Computed values

DD-r²SCANH with spin-orbit coupling run on ZnBeTe2 in Pna21 finished: DD-r²SCANH direct–fundamental gap difference Eg,dir − Eg = 0.00 eV
DD-r²SCANH with spin-orbit coupling run on hexagonal LaTiClF6 in P63/mmc, #194 finished: DD-r²SCANH direct–fundamental gap difference Eg,dir − Eg = 0.05 eV
DD-r²SCANH run on orthorhombic LiAlSi2C3 in Cmc21, #36 finished: DD-r²SCANH direct–fundamental gap difference Eg,dir − Eg = 0.00 eV
DD-r²SCANH with spin-orbit coupling run on orthorhombic Al2SbO5F in Pnma, #62 finished: DD-r²SCANH direct–fundamental gap difference Eg,dir − Eg = 0.03 eV
DD-r²SCANH with spin-orbit coupling run on rhombohedral BaSrZrNbO6 in R-3, #148 finished: DD-r²SCANH direct–fundamental gap difference Eg,dir − Eg = 0.30 eV
DD-r²SCANH with spin-orbit coupling run on hexagonal Ca2CuGa2P3 in P-6m2, #187 finished: DD-r²SCANH direct–fundamental gap difference Eg,dir − Eg = 0.50 eV
DD-r²SCANH with spin-orbit coupling run on monoclinic Ga5Al3SiO14 in Cm, #8 finished: DD-r²SCANH direct–fundamental gap difference Eg,dir − Eg = 0.05 eV
DD-r²SCANH with spin-orbit coupling run on tetragonal InAl2Sb3 in P-4m2, #115 finished: DD-r²SCANH direct–fundamental gap difference Eg,dir − Eg = 0.00 eV